Simulation summary

We ran HSE12s on ordered Sn0.125Si0.875 [P-4m2, #115] ((001) plane strained biaxially by -1%) and found that its calculated band-gap energy is 0.7 eV.